Crystal, System, Method, Remark, Result
Si(111) with a single hydrogen atom chemisorbed on each first-layer silicon atom, "etch step (*Si)3Si• + HCl(g) → (*Si)3SiCl + H(g) (the dangling bond taking Cl from HCl), 1.15 nm² cell", HSE06-D3(BJ)//r2SCAN+rVV10 with a ωB97M-V cluster correction, not checked against measurements, "adsorption energy before reaction (negative if bound) -0.13 eV; reaction energy (from the separated reactants to the separated products) 0.21 eV; reaction energy (from the separated reactants to the adsorbed products, before desorption) 0.25 eV; desorption energy of the gaseous product -0.04 eV"
"hydroxylated (101) surface of α-cristobalite SiO₂, 4.9 OH nm⁻², all single silanols", "reaction O-H* + HfCp(NMe2)3 → O-Hf(NMe2)3* + CpH (first ligand exchange), 1.63 nm² cell", HSE06-D3(BJ)//r2SCAN+rVV10, not checked against measurements, "adsorption energy before reaction (negative if bound) -1.13 eV; reaction energy (from the separated reactants to the separated products, at the best site found) -1.06 eV"